DFT results

With PBEsol+DMFT, we obtain for Sc2TiB6 [P6/mmm] a computed energy band gap of 0.00 eV.

With HSE12, we obtain for a (11-20) slab of MgSnF6 (magnesium hexafluorostannate) [R-3] (13.3 Å thick) a computed energy band gap of 7.83 eV.